First-principles data

| formula | space group | theory | result |
|---|---|---|---|
| orthorhombic Na3BaEu2BiSb2 | Amm2, no. 38 | HSE06 hybrid DFT | theoretical E_g (direct) 1.23 eV |
| orthorhombic LiAc4AuO8 | Cmmm, no. 65 | HSE06 hybrid DFT | theoretical E_g (direct) 3.16 eV; theoretical E_g^SOC 3.01 eV; theoretical min. direct gap (incl. SOC) 3.08 eV |
| BaLa2MgO5 | Immm | HSE06 hybrid DFT | theoretical E_g (direct) 4.27 eV; theoretical E_g^SOC 4.02 eV |
| monoclinic KBeInF4 | P21/m, no. 11 | HSE06 hybrid DFT | theoretical E_g (direct) 1.75 eV; theoretical E_g^SOC 1.73 eV |